Calculated properties

Task: estimate the PBEsol result for Ni2Pd2Au in Pmmm, #47 (1 + 1 superlattice).
Answer: mean distance from Pd to its 11 nearest neighbours 2.654 Å